Calculated properties

Task: estimate the DFT (LDA) result for Cu2O in Pn-3m (+3% biaxial strain in the (111) plane) (remark: doubtful: it includes the strain energy of another functional's geometry).
Answer: E_strained − E_unstrained 13.46 meV atom⁻¹

Task: estimate the rigid-ion Morse (force field) result for orthorhombic barium metatitanate (ε_biax = +2.4% in the (100) plane) (remark: doubtful).
Answer: E_strained − E_unstrained 8.849 meV atom⁻¹ and mean in-plane normal stress in the tension-positive convention 4.476 GPa

Q: What does PET-OMat-S (machine-learned potential) give for Mn3Cu3ZnAl5 in P4mm (+1.6% uniaxial strain along [100], other dimensions held)?
A: The E_strained − E_unstrained is 2.232 meV atom⁻¹ and the tension-positive uniaxial stress is 3.276 GPa.

Task: estimate the MACE-MPA-0 (machine-learned potential) result for HfNb2TiC4 in C2/m (+2.4% biaxial strain in the (001) plane).
Answer: E_strained − E_unstrained 24.30 meV atom⁻¹ and mean in-plane normal stress in the tension-positive convention 13.71 GPa

Task: estimate the DFT (PBEsol) result for antifluorite disodium selenide (ε_biax = +1% in the (110) plane).
Answer: E_strained − E_unstrained 0.376 meV atom⁻¹ and mean in-plane normal stress in the tension-positive convention 0.502 GPa

Q: What does PET-OMAD-S (machine-learned potential) give for GeSi2N4 in Pm, No. 6 (uniaxial strain ∥ [010]: +2%)?
A: The E_strained − E_unstrained is 5.451 meV atom⁻¹ and the tension-positive uniaxial stress is 7.869 GPa.

Task: estimate the DFT (PBEsol) result for cubic tungstia (ε_biax = +1% in the (110) plane).
Answer: E_strained − E_unstrained 3.537 meV atom⁻¹ and mean in-plane normal stress in the tension-positive convention 4.333 GPa

Q: What does GFN1-xTB (tight binding) give for MoW6 in Fmmm, No. 69 (ε_biax = +1% in the (010) plane)?
A: The E_strained − E_unstrained is 4.715 meV atom⁻¹ and the mean in-plane normal stress in the tension-positive convention is 4.313 GPa.

Q: What does MACE-MPA-0 (machine-learned potential) give for Sn2CoMnO6 in R3, No. 146 (ε_biax = -2.4% in the (0001) plane)?
A: The E_strained − E_unstrained is 12.57 meV atom⁻¹ and the mean in-plane normal stress in the tension-positive convention is -6.886 GPa.

Q: What does DFT (PBE) give for Ta3S2 in Aem2, No. 39 (ε_biax = +1.5% in the (100) plane)?
A: The E_strained − E_unstrained is 5.842 meV atom⁻¹ and the mean in-plane normal stress in the tension-positive convention is 3.228 GPa.

Task: estimate the MACE-MPA-0 (machine-learned potential) result for Cd2Hg2Se3Te in Pm (+6.75% shear strain between [100] and [001]).
Answer: E_strained − E_unstrained 5.275 meV atom⁻¹ and τ_shear 0.773 GPa

Q: What does DFT (LDA) give for CsRbTeI6 in F-43m (+1.5% uniaxial strain along [001])?
A: The E_strained − E_unstrained is 0.408 meV atom⁻¹ and the tension-positive uniaxial stress is 0.216 GPa.

Task: estimate the DFT (PBEsol) result for cubic caesium hexafluoroaluminate (uniaxial strain ∥ [110]: -1%).
Answer: E_strained − E_unstrained 0.113 meV atom⁻¹ and tension-positive uniaxial stress -0.135 GPa

Task: estimate the PET-OMAD-S (machine-learned potential) result for Ca2CuO2Cl2 (CCOC) in I4/mmm, No. 139 (biaxially strained by +2.4% in the (001) plane, cell otherwise fixed).
Answer: E_strained − E_unstrained 12.86 meV atom⁻¹ and mean in-plane normal stress in the tension-positive convention 5.179 GPa

Q: What does SevenNet-l3i5 (machine-learned potential) give for ordered Hf0.75Zr0.25N in R-3m, No. 166 (ε_biax = +2% in the (10-10) plane)?
A: The E_strained − E_unstrained is 11.89 meV atom⁻¹ and the mean in-plane normal stress in the tension-positive convention is 7.950 GPa.

Q: What does DFT (PBE) give for Ti2CaBaO6 in Imm2, No. 44 (uniaxial strain ∥ [100]: -1%)?
A: The E_strained − E_unstrained is 0.926 meV atom⁻¹ and the tension-positive uniaxial stress is -2.169 GPa.

Q: What does SevenNet-0 (machine-learned potential) give for MnFePdNi in P4mm (+1.12% shear strain between [100] and [001])?
A: The E_strained − E_unstrained is 0.265 meV atom⁻¹ and the τ_shear is 0.586 GPa.

Q: What does PBE+D3(BJ) give for InCd3 in Immm, No. 71 (uniaxial strain ∥ [100]: -1.6%) (remark: doubtful)?
A: The E_strained − E_unstrained is 1.733 meV atom⁻¹.

Task: estimate the DFT (PBEsol) result for β-zinc metaphosphate (ε_biax = +2% in the (001) plane).
Answer: E_strained − E_unstrained 2.467 meV atom⁻¹ and mean in-plane normal stress in the tension-positive convention 1.787 GPa

Q: What does DFT (LDA) give for ZrS3 in P21/m (-1% biaxial strain in the (001) plane)?
A: The E_strained − E_unstrained is 2.013 meV atom⁻¹ and the mean in-plane normal stress in the tension-positive convention is -1.691 GPa.

Task: estimate the MACE-MPA-0 (machine-learned potential) result for AlTi4C2As in P-6m2, No. 187 (uniaxial strain ∥ [1-100]: +3%).
Answer: E_strained − E_unstrained 7.836 meV atom⁻¹ and tension-positive uniaxial stress 6.165 GPa

Q: What does DFT (PBEsol) give for rutile titanium(IV) oxide in P42/mnm, No. 136 (uniaxial strain ∥ [001]: +1.5%)?
A: The E_strained − E_unstrained is 2.728 meV atom⁻¹ and the tension-positive uniaxial stress is 5.562 GPa.

Task: estimate the Stillinger-Weber (force field) result for ordered Cd0.5Hg0.5S in R3m, No. 160 (ε = +1% along [11-20], all other strain components zero).
Answer: E_strained − E_unstrained 0.879 meV atom⁻¹ and tension-positive uniaxial stress 1.104 GPa

Task: estimate the PET-MAD-S 1.6 (machine-learned potential) result for ordered K0.5Na1.5Ga3 in I4mm, No. 107 (ε_biax = +1.5% in the (001) plane).
Answer: E_strained − E_unstrained 2.746 meV atom⁻¹ and mean in-plane normal stress in the tension-positive convention 1.187 GPa

Task: estimate the DFT (PBEsol) result for Pt2In3Al in Cmmm (-1.5% biaxial strain in the (001) plane) (remark: doubtful).
Answer: E_strained − E_unstrained 4.605 meV atom⁻¹

Task: estimate the DFT (LDA) result for stannite-type GaZn2CuS4 (ε = +1.5% along [001], all other strain components zero).
Answer: E_strained − E_unstrained 1.585 meV atom⁻¹ and tension-positive uniaxial stress 1.829 GPa

Task: estimate the DFT (PBEsol) result for Sn2CuAu in P3m1, No. 156 (uniaxial strain ∥ [0001]: -1%) (remark: doubtful).
Answer: E_strained − E_unstrained 1.046 meV atom⁻¹ and tension-positive uniaxial stress -1.576 GPa

Q: What does DFT (PBEsol) give for stishovite (silicon(IV) oxide) in P42/mnm, No. 136 (uniaxial strain ∥ [110]: -1.2%)?
A: The E_strained − E_unstrained is 2.251 meV atom⁻¹ and the tension-positive uniaxial stress is -7.217 GPa.

Task: estimate the PET-MAD-S 1.6 (machine-learned potential) result for a two-dimensional crystal of NbHfSe4 (uniaxial ΔL/L_0 = +0.5% along the in-plane direction orthogonal to a shortest lattice vector).
Answer: E_strained − E_unstrained 0.172 meV atom⁻¹ and uniaxial stress (tension positive) 0.297 N/m

Task: estimate the EAM (force field) result for purple plague (AuAl2) in Fm-3m (+0.75% uniaxial strain along [001]).
Answer: E_strained − E_unstrained -0.148 meV atom⁻¹ and tension-positive uniaxial stress -0.320 GPa

Task: estimate the DFT (PBEsol) result for alpha-germanium(II) telluride in R3m, No. 160 (ε_biax = -0.8% in the (0001) plane).
Answer: E_strained − E_unstrained 1.154 meV atom⁻¹ and mean in-plane normal stress in the tension-positive convention -0.830 GPa

Q: What does PET-MAD-S 1.6 (machine-learned potential) give for ordered Mg0.5Zn0.5O in P3m1, No. 156 (biaxially strained by +2% in the (0001) plane, cell otherwise fixed)?
A: The E_strained − E_unstrained is 9.101 meV atom⁻¹ and the mean in-plane normal stress in the tension-positive convention is 5.910 GPa.